First-principles data

rhombohedral InCrF6 [R-3] by r²SCAN+U (remark: the magnetic order is undecided) → net moment 0.38 μB/atom
tetragonal LuOBr [P4/nmm] by r²SCAN+D4 → exfoliation energy 12.5 meV/Å²